First-principles data

orthorhombic Ba₂ScBiPb₂O₉ (space group Cmmm, orthorhombic) by PBEsol => directionally averaged hole effective mass (harmonic mean) 1.518 mₑ
4H-carborundum by BLYP => directionally averaged hole effective mass (harmonic mean) 0.642 mₑ [measured: hole mass 1 m_e (4H, density-of-states)]